Calculated properties

Crystal & Symmetry & System & Method & Remark & Result \\
\hline
bare Si(111), with adatoms and rest atoms (2×2) & - & surface Si atom (bonded to 3 Si, and to Cl of the adsorbate; 1.2 Å below the adsorbate-free surface's top heavy atom) beside reacted ZrCl4 (split into Cl3Zr (on Si) and Cl (on Si)), surface coverage 0.65 nm⁻² & HSE06 ΔSCF on r2SCAN+rVV10 geometries & its lab check passed, but had no case like this; the real surface's full reconstruction is left out; other products may be lower & Si 2p3/2 core-level binding energy (CLBE, from the surface's pre-adsorption vacuum level, aligned to one measured peak) 105.05 eV; Si 2p3/2 CLS relative to the substrate component 0.95 eV \\
α-quartz silicon dioxide & P3$_{2}$21, no. 154 & Hf$_\text{Si}$-Al$_\text{Si}$ complex, charge 0, spin 1/2, about C1 symmetry, nucleus: Al with 4 O at 1.68 to 1.79 Å, part of the defect, 1.79 Å from the atom with the most spin & DD-PBE0 on HSE06 geometries & HSE06, which gave the structure, may spread the hole too far & ²⁷Al C$_{Q}$ 15.6 MHz; Voronoi spin population of the atom -0.013 electrons \\
β-Si$_{3}$N$_{4}$(0001) terminated with 6.0 NH$_{2}$ and 6.0 NH groups per nm² & - & reaction N-H* + TiF4 → N-TiF3* + HF (first ligand exchange), simulation cell of area 1.50 nm² & r2SCAN+rVV10 & - & ΔZPE (adsorbed reactants → transition state) -0.12 eV; ΔZPE (separated reactants → transition state) -0.05 eV; ZPE correction to E$_{ads}$ (before reaction) 0.08 eV; zero-point vibrational energy (ZPVE) correction to the energy of reaction, from separated reactants to separated products -0.10 eV \\
indium gallium zinc oxide & R3m, no. 160 & Sr$_\text{Ga}$ center, ordered cell, q = -1, no phonon-electron scattering, n$_{def}$ = 1e20 cm⁻³, isotropic average & PBEsol (partly with r2SCAN force constants) + T-matrix and Boltzmann transport & the same calculation in r2SCAN missed its lab check on dopants that give free carriers; the defect's scattering is probably a little low; the real, disordered material conducts heat much less well & phonon thermal conductivity at 300 K with mean free paths limited to 20 nm by boundary scattering 4.49 W m-1 K-1; phonon thermal conductivity at 300 K with mean free paths limited to 100 nm by boundary scattering 7.26 W m-1 K-1; phonon thermal conductivity at 300 K with mean free paths limited to 1000 nm by boundary scattering 11.9 W m-1 K-1 \\